Simulation summary

amorphous Al56Si44 oxynitride with 50% N by r2SCAN+rVV10 (remark: a learned potential made the glass; this method failed its lab check; its conductivities tend to be low) → Allen–Feldman thermal conductivity κ_AF at T = 600 K 1.70 W/mK
germanium-arsenic-selenium-sulfur glass (23 at.% Ge, 29 at.% As, 24 at.% Se and 24 at.% S) by r2SCAN+rVV10 (remark: a learned potential made the glass; this method failed its lab check; its conductivities tend to be low) → Allen–Feldman thermal conductivity κ_AF at T = 600 K 0.171 W/mK
amorphous Al68Si32 oxynitride with 31% N by r2SCAN+rVV10 (remark: a learned potential made the glass; this method failed its lab check; its conductivities tend to be low) → Allen–Feldman thermal conductivity κ_AF at T = 600 K 1.73 W/mK
amorphous Ti60Ta40 oxide by r2SCAN+rVV10 (remark: a learned potential made the glass; this method failed its lab check; its conductivities tend to be low) → Allen–Feldman thermal conductivity κ_AF at T = 600 K 1.04 W/mK
In20.4Ga13.3Mg5Zn2.9O58.4 glass by r2SCAN+rVV10 (remark: a learned potential made the glass; this method failed its lab check; its conductivities tend to be low) → Allen–Feldman thermal conductivity κ_AF at T = 600 K 0.910 W/mK
SiCN:H glass (21 at.% Si, 45 at.% C, 26 at.% N and 8 at.% H, mass density 2.887 g cm⁻³) by r2SCAN+rVV10 (remark: a learned potential made the glass; the alloy has partly unmixed; this method failed its lab check; its conductivities tend to be low) → Allen–Feldman thermal conductivity κ_AF at T = 600 K 1.95 W/mK
Si21.8Al8.9Ba6.3O63.1 glass by r2SCAN+rVV10 (remark: a learned potential made the glass; this method failed its lab check; its conductivities tend to be low) → Allen–Feldman thermal conductivity κ_AF at T = 600 K 0.902 W/mK
amorphous Al66Ta21Hf13 oxide by r2SCAN+rVV10 (remark: a learned potential made the glass; this method failed its lab check; its conductivities tend to be low) → Allen–Feldman thermal conductivity κ_AF at T = 100 K 0.380 W/mK, Allen–Feldman thermal conductivity κ_AF at T = 150 K 0.586 W/mK, Allen–Feldman thermal conductivity κ_AF at T = 200 K 0.752 W/mK, Allen–Feldman thermal conductivity κ_AF at T = 250 K 0.879 W/mK, Allen–Feldman thermal conductivity κ_AF at T = 400 K 1.10 W/mK, Allen–Feldman thermal conductivity κ_AF at T = 500 K 1.17 W/mK
amorphous In62Al16Ga15Sn7 oxide by r2SCAN+rVV10 (remark: a learned potential made the glass; this method failed its lab check; its conductivities tend to be low) → Allen–Feldman thermal conductivity κ_AF at T = 600 K 0.896 W/mK
amorphous Al56Hf44 oxide by r2SCAN+rVV10 (remark: a learned potential made the glass; this method failed its lab check; its conductivities tend to be low) → Allen–Feldman thermal conductivity κ_AF at T = 100 K 0.385 W/mK, Allen–Feldman thermal conductivity κ_AF at T = 150 K 0.582 W/mK, Allen–Feldman thermal conductivity κ_AF at T = 200 K 0.740 W/mK, Allen–Feldman thermal conductivity κ_AF at T = 250 K 0.860 W/mK, Allen–Feldman thermal conductivity κ_AF at T = 400 K 1.06 W/mK, Allen–Feldman thermal conductivity κ_AF at T = 500 K 1.13 W/mK
amorphous Ge27As19Te54 by r2SCAN+rVV10 (remark: a learned potential made the glass; this method failed its lab check; its conductivities tend to be low) → Allen–Feldman thermal conductivity κ_AF at T = 100 K 0.125 W/mK, Allen–Feldman thermal conductivity κ_AF at T = 150 K 0.131 W/mK, Allen–Feldman thermal conductivity κ_AF at T = 200 K 0.133 W/mK, Allen–Feldman thermal conductivity κ_AF at T = 250 K 0.134 W/mK, Allen–Feldman thermal conductivity κ_AF at T = 400 K 0.135 W/mK, Allen–Feldman thermal conductivity κ_AF at T = 500 K 0.135 W/mK
antimony-tellurium-selenium glass (40 at.% Sb, 28 at.% Te and 32 at.% Se) by r2SCAN+rVV10 (remark: a learned potential made the glass; this method failed its lab check; its conductivities tend to be low) → Allen–Feldman thermal conductivity κ_AF at T = 600 K 0.168 W/mK
Al23.6Si9.5K8.3O58.6 glass by r2SCAN+rVV10 (remark: a learned potential made the glass; the cells have voids; this method failed its lab check; its conductivities tend to be low) → Allen–Feldman thermal conductivity κ_AF at T = 100 K 0.407 W/mK, Allen–Feldman thermal conductivity κ_AF at T = 150 K 0.573 W/mK, Allen–Feldman thermal conductivity κ_AF at T = 200 K 0.690 W/mK, Allen–Feldman thermal conductivity κ_AF at T = 250 K 0.775 W/mK, Allen–Feldman thermal conductivity κ_AF at T = 400 K 0.920 W/mK, Allen–Feldman thermal conductivity κ_AF at T = 500 K 0.969 W/mK
germanium-antimony-selenium glass (19 at.% Ge, 27 at.% Sb and 54 at.% Se) by r2SCAN+rVV10 (remark: a learned potential made the glass; this method failed its lab check; its conductivities tend to be low) → Allen–Feldman thermal conductivity κ_AF at T = 100 K 0.147 W/mK, Allen–Feldman thermal conductivity κ_AF at T = 150 K 0.156 W/mK, Allen–Feldman thermal conductivity κ_AF at T = 200 K 0.159 W/mK, Allen–Feldman thermal conductivity κ_AF at T = 250 K 0.161 W/mK, Allen–Feldman thermal conductivity κ_AF at T = 400 K 0.163 W/mK, Allen–Feldman thermal conductivity κ_AF at T = 500 K 0.163 W/mK
germanium-arsenic-selenium glass (35 at.% Ge, 33 at.% As and 32 at.% Se) by r2SCAN+rVV10 (remark: a learned potential made the glass; this method failed its lab check; its conductivities tend to be low) → Allen–Feldman thermal conductivity κ_AF at T = 100 K 0.172 W/mK, Allen–Feldman thermal conductivity κ_AF at T = 150 K 0.185 W/mK, Allen–Feldman thermal conductivity κ_AF at T = 200 K 0.191 W/mK, Allen–Feldman thermal conductivity κ_AF at T = 250 K 0.194 W/mK, Allen–Feldman thermal conductivity κ_AF at T = 400 K 0.197 W/mK, Allen–Feldman thermal conductivity κ_AF at T = 500 K 0.198 W/mK
Sn27Zn5In3.6O64.4 glass by r2SCAN+rVV10 (remark: a learned potential made the glass; this method failed its lab check; its conductivities tend to be low) → Allen–Feldman thermal conductivity κ_AF at T = 100 K 0.451 W/mK, Allen–Feldman thermal conductivity κ_AF at T = 150 K 0.604 W/mK, Allen–Feldman thermal conductivity κ_AF at T = 200 K 0.711 W/mK, Allen–Feldman thermal conductivity κ_AF at T = 250 K 0.786 W/mK, Allen–Feldman thermal conductivity κ_AF at T = 400 K 0.903 W/mK, Allen–Feldman thermal conductivity κ_AF at T = 500 K 0.938 W/mK
Hf11.9Zr7.5Ta6.6Nb5.3O68.7 glass by r2SCAN+rVV10 (remark: a learned potential made the glass; this method failed its lab check; its conductivities tend to be low) → Allen–Feldman thermal conductivity κ_AF at T = 600 K 0.978 W/mK
BC:H glass (32 at.% B, 63 at.% C and 5 at.% H, mass density 2.732 g cm⁻³) by r2SCAN+rVV10 (remark: a learned potential made the glass; the glass is under strong stress; this method failed its lab check; its conductivities tend to be low) → Allen–Feldman thermal conductivity κ_AF at T = 100 K 0.448 W/mK, Allen–Feldman thermal conductivity κ_AF at T = 150 K 0.856 W/mK, Allen–Feldman thermal conductivity κ_AF at T = 200 K 1.27 W/mK, Allen–Feldman thermal conductivity κ_AF at T = 250 K 1.63 W/mK, Allen–Feldman thermal conductivity κ_AF at T = 400 K 2.38 W/mK, Allen–Feldman thermal conductivity κ_AF at T = 500 K 2.66 W/mK
Al31.4Ti5Ta1.9O61.8 glass by r2SCAN+rVV10 (remark: a learned potential made the glass; this method failed its lab check; its conductivities tend to be low) → Allen–Feldman thermal conductivity κ_AF at T = 600 K 1.69 W/mK
In16.2Sn12Al9.4O62.4 glass by r2SCAN+rVV10 (remark: a learned potential made the glass; this method failed its lab check; its conductivities tend to be low) → Allen–Feldman thermal conductivity κ_AF at T = 100 K 0.416 W/mK, Allen–Feldman thermal conductivity κ_AF at T = 150 K 0.562 W/mK, Allen–Feldman thermal conductivity κ_AF at T = 200 K 0.667 W/mK, Allen–Feldman thermal conductivity κ_AF at T = 250 K 0.742 W/mK, Allen–Feldman thermal conductivity κ_AF at T = 400 K 0.861 W/mK, Allen–Feldman thermal conductivity κ_AF at T = 500 K 0.898 W/mK
SiCN:H glass (67 at.% Si, 6 at.% C, 7 at.% N and 20 at.% H, mass density 2.205 g cm⁻³) by r2SCAN+rVV10 (remark: a learned potential made the glass; the alloy has partly unmixed; this method failed its lab check; its conductivities tend to be low) → Allen–Feldman thermal conductivity κ_AF at T = 100 K 0.366 W/mK, Allen–Feldman thermal conductivity κ_AF at T = 150 K 0.482 W/mK, Allen–Feldman thermal conductivity κ_AF at T = 200 K 0.549 W/mK, Allen–Feldman thermal conductivity κ_AF at T = 250 K 0.590 W/mK, Allen–Feldman thermal conductivity κ_AF at T = 400 K 0.644 W/mK, Allen–Feldman thermal conductivity κ_AF at T = 500 K 0.659 W/mK
amorphous Ti67Si21Hf12 oxide by r2SCAN+rVV10 (remark: a learned potential made the glass; this method failed its lab check; its conductivities tend to be low) → Allen–Feldman thermal conductivity κ_AF at T = 100 K 0.436 W/mK, Allen–Feldman thermal conductivity κ_AF at T = 150 K 0.635 W/mK, Allen–Feldman thermal conductivity κ_AF at T = 200 K 0.782 W/mK, Allen–Feldman thermal conductivity κ_AF at T = 250 K 0.891 W/mK, Allen–Feldman thermal conductivity κ_AF at T = 400 K 1.08 W/mK, Allen–Feldman thermal conductivity κ_AF at T = 500 K 1.14 W/mK
amorphous Zn61Sn39 oxide by r2SCAN+rVV10 (remark: a learned potential made the glass; this method failed its lab check; its conductivities tend to be low) → Allen–Feldman thermal conductivity κ_AF at T = 600 K 0.915 W/mK
amorphous Al39Zn35In26 oxide by r2SCAN+rVV10 (remark: a learned potential made the glass; this method failed its lab check; its conductivities tend to be low) → Allen–Feldman thermal conductivity κ_AF at T = 600 K 0.974 W/mK